DFT results

We ran MS1 on cubic CrFe₄Pd (space group F4̄3m, cubic) and found that its volume is 12.8 Å³ per atom.
We ran r2SCAN+D3(BJ) on trigonal ZrPtSSe₃ (space group P3m1, trigonal) (+2.25% biaxial strain in the (0001) plane) and found that its volume is 23.5 Å³ per atom.
When monoclinic GaAlB₂P₄ (space group Pm, monoclinic) (-2.4% biaxial strain in the (100) plane) is calculated with DFT (PBEsol), the volume is 15.2 Å³ per atom.
When orthorhombic Cs₂SnBr₂Cl₂I₂ (space group Fmmm, orthorhombic) is calculated with DFT-LDA, the volume is 34.0 Å³ per atom.